First-principles data

intermetallic MnIr2Co (space group P4/mmm), chromium substituting for manganese (Cr_Mn), 1 of 8 replaced; BEEF-vdW (remark: doubtful: it includes the strain energy of another functional's geometry); substitution energy: -0.3 eV
Ba2WInO6 (barium tungsten indium oxide) (space group Fm-3m); GGA-PBEsol; density of states within about 0.4 eV of the Fermi level: 0.566 states/eV per atom
Cs2InCl5 (cesium indium chloride) (space group I4mm), gallium substituting for indium (Ga_In), 1 of 4 replaced; DD-r2SCANH; calculated widest gap near the Fermi level: 6.861 eV; calculated gap between filled and empty levels: 6.861 eV
Mn4AuSiC2 (space group P-6m2), neutral Si-on-Mn antisite (site 1 of 2), 32-atom cell; r²SCAN; mean outward shift of the defect site's first shell of neighbours: -0.023 Å; largest shift of a host atom: 0.089 Å
Ba3FeTaNbO9 (space group P3m1); HSE; formation energy: -2.9 eV per atom
rhombohedral perovskite LaGaO3, barium substituting for lanthanum (Ba_La), 1 of 8 replaced; PET-OMat-S+D3(BJ) (machine-learned potential); substitution energy: 3.1 eV
intermetallic Pt4NiAu (space group P4/mmm); r²SCAN; density of states within about 0.4 eV of the Fermi level: 0.884 states/eV per atom; spin polarisation near the Fermi level: -17.82 %; largest spin moment on one atom: 1.069 μB
intermetallic TiNiAl2 (space group P3m1), (11-20) slab, thickness t = 9.8 Å; BEEF-vdW; density of states within about 0.2 eV of the Fermi level: 0.814 states/eV per atom
ScAgTe2O8 (space group Cmmm), (010) slab, thickness t = 3.6 Å; HSE; electron affinity: 5.1 eV
intermetallic Ru5NiIr5Co (space group Imm2); PBEsol+DMFT; calculated band gap: 0.0 eV
FrLuSe2 (francium lutetium selenide) (space group R-3m); HSE; volume: 32 Å³ per atom
BaFeSi3 (space group I4mm), (100) surface, 6.4 Å film; MACE-MPA-0 (machine-learned potential); surface energy: 0.9 J/m²